Simulation summary

compound  system  functional  remark  result
rocksalt CaTe  -  PBEsol  -  maximum phonon frequency at Γ (simulation cell) 172.3 cm-1
hexagonal close-packed Pt  substitutional palladium (Pd_Pt), 1 in 36  r2SCAN  doubtful  electronic DOS in a window of about ±0.4 eV centered on the Fermi energy 1.496 states/eV per atom